| Compound | Symmetry | Method | Remark | E_mix (ref. TaV₂ and TaMo₂, both Fd3̄m) [meV per atom] |
|---|---|---|---|---|
| MoTa₂V₃ | R3̄m, rhombohedral | OFR2 | doubtful: it includes the strain energy of another functional's geometry | -93.18 |